Calculated properties

CoAs2O6 (P-31m), (10-11) surface, 12.1 Å film; DFT-PBEsol (remark: not the ground state); largest atomic spin magnetic moment 2.576 μB
Co4Ni3Ag (P2/m), neutral vacancy on the Co sublattice (V_{Co}) (next to 4 Ag, 6 Co and 2 Ni), 32-atom supercell, referenced to the pure elements; MACE-MPA-0 (machine-learned potential); formation energy E_f 0.56 eV
Ti5MoMn6, (001) film, approximately 12 Å thick, {110} in cubic notation, with zirconium replacing the outermost titanium; DFT-PBEsol; average nearest-neighbor distance 2.518 Å; thickness between the outermost atoms 11.02 Å; nearest-neighbor distance between a substituted site and the rest of the film 2.579 Å
Mo3B2 (P4/mbm), Cr incorporated on the Mo sublattice (Cr_{Mo}) (12-fold site), substitution level 1/18; DFT-r2SCAN; average DOS within approximately ±0.4 eV of the Fermi level 0.504 states/eV per atom
Sc6N5(110) (C2/m), 13.6 Å thick; DFT-PBEsol; calculated VBM–CBM gap 0.00 eV
V4MoAl (P4/mmm), neutral antisite vanadium on the Al sublattice, 24-atom supercell, referenced to the pure elements; DFT-PBEsol; formation energy E_f 0.50 eV
Ba2CaBiO6 (R-3), neutral Ba vacancy, 30-atom cell, from the pure elements; DFT-r2SCAN; formation energy E_f 10.49 eV
Hf2ZrTiN4 (P4/mmm); r2SCAN+SOC; average DOS within approximately ±0.4 eV of the Fermi level 0.374 states/eV per atom
Mg5In6Al(001) (Immm), 20.4 Å thick; DFT-HSE06; E_vac − EF 3.93 eV
Fe5Ge3 (P63/mcm); DFT-HSE06; average DOS within approximately ±0.4 eV of the Fermi level 0.378 states/eV per atom; spin polarisation of the electronic states near the Fermi level -32.19 %; largest atomic spin magnetic moment 3.192 μB; vs experimental value: Fe5Ge3 (B8_2, P63/mmc): ordered moment 2.4 μB (for Fe, 0 K, 2c site)
ZrTa2C (Cmmm); DFT (LDA); average DOS within approximately ±0.2 eV of the Fermi level 0.548 states/eV per atom; ⟨vF⟩ 3.674 10⁵ m/s
WMoSSe3 (P-6m2), neutral antisite Se on the W sublattice (Se_{W}) (next to 6 S), 36-atom supercell; HSE06+D3(BJ); calculated E_LUMO − E_HOMO 0.000 eV